DFT results

Task: estimate the r2SCAN result for Y2Sc4P2As3Sb [Cm].
Answer: average distance between Sc and its 6 nearest neighbours 2.780 Å and average distance between Y and its 6 nearest neighbours 2.878 Å

Task: estimate the PBEsol result for thortveitite-type scandium disilicate.
Answer: average distance between Sc and its 6 nearest neighbours 2.117 Å